DFT results

Formula & System & Method & Remark & Rate constant at 200 °C expressed as log₁₀(k/s⁻¹) & Rate constant at 300 °C expressed as log₁₀(k/s⁻¹) & Rate constant at 400 °C expressed as log₁₀(k/s⁻¹) \\
\hline
inward diffusion of H at the Mo(111) surface & 1.9 H atoms/nm², from its most stable site up to 2.15 Å deep to that 2.15 to 4.3 Å deep, no tunneling & BEEF-vdW + harmonic transition-state theory on rescaled rev-vdW-DF2 geometries and vibrations & the same calculation in rev-vdW-DF2 missed its lab check & 11.0 & 11.4 & 11.7 \\